First-principles data

When AuCu4InSn2 (space group Pmm2) is calculated with DFT-r2SCAN (remark: doubtful: the cell and its end members may not have kept one structure), the energy of mixing from AuCu4Sn3 and AuCu4In3 in the Pmm2 structure is 5.470 meV/atom.
We ran optB86b-vdW on Au1 Cu4 In2 Sn1 (space group Pmm2, orthorhombic) (remark: doubtful: it includes the strain energy of another functional's geometry) and found that its energy of mixing from AuCu4Sn3 and AuCu4In3 in the Pmm2 structure is -6.669 meV/atom.